* SrC$_{2}$N$_{2}$S$_{2}$ (C2/c, No. 15): GLLB-SC (remark: doubtful) direction-averaged hole mass m$_{h}$ (harmonic mean) 1.733 mₑ
* PdNi$_{2}$ZnSb$_{4}$ (P2/m, No. 10): MACE-MPA-0 (machine-learned potential) enthalpy of formation -0.24 eV/atom
* HfTiV$_{4}$H$_{8}$ (I$\bar{4}$, No. 82), pressurized to 4 GPa: r2SCAN a-axis lattice constant 5.256 Å, unit-cell edge length c 7.725 Å, calculated density 6.820 g/cm3, average nearest-neighbor distance 1.805 Å, shortest Hf–neighbor distance in the first coordination shell 2.003 Å, longest center-to-vertex distance in the Hf coordination polyhedron 2.022 Å
* Ge$_{4}$SSe$_{7}$ (C2, No. 5), (010) plane strained biaxially by +0.5%: PBE volume per atom 29.4 Å^3/atom
* K$_{2}$Ag$_{3}$FeO$_{4}$ (Ibam, No. 72): PBE+U enthalpy of formation -0.91 eV/atom
* Mg2TiGeO6 (R3), +3.6% biaxial strain in the (0001) plane: PBEsol out-of-plane strain ε$_{⊥}$ for the (0001) orientation -2.237 %
* Ga$_{3}$Sc$_{2}$Sb$_{5}$ (Imm2, No. 44): vdW-DF-C09 (remark: doubtful: it includes the strain energy of another functional's geometry) enthalpy of formation -0.15 eV/atom
* cobalt digermanide (P$\bar{3}$m1, No. 164): PBE calculated density 7.594 g/cm3, average nearest-neighbor distance 2.422 Å, a-axis lattice constant 3.032 Å, unit-cell edge length c 5.609 Å, mean Ge-site bond distance (CN = 3) 2.422 Å [observed: CoGe2 (face-centered orthorhombic): density 7.5 g/cm³]